Calculated properties

- Ru2MoTi in #123: LDA near-Fermi-level density of states (DOS, window half-width ≈ 0.2 eV) 0.783 states/eV per atom, average electron speed at the Fermi level 4.222 10⁵ m/s